{"compound": "TiVO4", "space_group": "I-4m2, no. 119", "method": "TPSS", "DOS within ~0.2 eV of E_F [states/eV per atom]": 0.520, "spin polarisation near the Fermi level [%]": 97.20, "maximum local spin moment [Bohr magnetons]": 0.983}
{"compound": "Ni2Ge (dinickel germanide)", "space_group": "P6_3/mmc, no. 194", "system": "+1.6% uniaxial strain along [11-20], other dimensions held", "method": "PBEsol", "DOS within ~0.2 eV of E_F [states/eV per atom]": 0.616, "total energy per atom referenced to zero strain [meV atom⁻¹]": 2.653, "applied uniaxial stress (σ > 0 for tension) [GPa]": 4.621}
{"compound": "LiTiZr2O6", "space_group": "I4/m, no. 87", "method": "PBEsol", "DOS within ~0.2 eV of E_F [states/eV per atom]": 0.293}
{"compound": "Mn3Al2Ge", "space_group": "Cmmm, no. 65", "method": "HSE06", "magnetization M [μB/atom]": 1.60}
{"compound": "FePtNi4", "space_group": "Cmmm", "system": "+1.5% biaxial strain in the (100) plane", "method": "r2SCAN", "lattice parameter a [angstrom]": 3.555, "lattice constant b [angstrom]": 10.83, "c-axis lattice parameter [angstrom]": 3.687, "mass per unit volume [g/cm³]": 11.36, "mean nearest-neighbour (NN) spacing [angstrom]": 2.500, "shortest Ni nearest-neighbour distance [angstrom]": 2.443}
{"compound": "Rh2CoIn", "space_group": "I4/mmm, no. 139", "method": "PBEsol", "longitudinal wave velocity of the polycrystalline aggregate [km s⁻¹]": 4.928, "polycrystalline transverse sound velocity [km s⁻¹]": 2.163, "elastic-constant Debye temperature T_D [K]": 299.5}
{"compound": "CoNi4Al5", "space_group": "P3m1, no. 156", "system": "at 4 GPa", "method": "SevenNet-0 (machine-learned potential)", "mean atomic volume [Å3/atom]": 12.8}
{"compound": "In3GaAs2Sb2", "space_group": "Pmm2, no. 25", "system": "+3% biaxial strain in the (001) plane, other dimensions held", "method": "GAM", "total energy per atom referenced to zero strain [meV atom⁻¹]": 13.85, "mean biaxial stress (tension positive) [GPa]": 2.153}
{"compound": "CoRuAl", "space_group": "P3m1, no. 156", "method": "PBEsol+DMFT", "theoretical bandgap energy [eV]": 0.00}
{"compound": "MgSnBr6", "space_group": "P312, no. 149", "method": "MGGAC", "m_h* (harmonic average over directions) [m₀]": 0.899}
{"compound": "MnRh5Co2", "space_group": "I4/mmm", "method": "MACE-MPA-0 (machine-learned potential)", "incompressibility [GPa]": 213}
{"compound": "BeCu2GeS4", "space_group": "I-4, no. 82", "method": "rev-vdW-DF2", "theoretical bandgap energy [eV]": 0.91}
{"compound": "Ni2BrCl3", "space_group": "P-1, no. 2", "system": "P-1 order with 50% unlike pairs", "method": "B3LYP", "theoretical bandgap energy [eV]": 2.55}
{"compound": "MnCoF6", "space_group": "R-3", "method": "MACE-MPA-0 (machine-learned potential)", "remark": "not the ground state; without LO-TO splitting", "highest Γ-point phonon frequency [cm^-1]": 524}
{"compound": "Ge2H6O2Se", "space_group": "Cmcm", "method": "rVV10", "theoretical bandgap energy [eV]": 1.99}
{"compound": "SeOH2", "space_group": "Pca2_1, no. 29", "system": "at 6 GPa", "method": "HSE06+D3", "remark": "doubtful", "m_h* (harmonic average over directions) [m₀]": 1.208}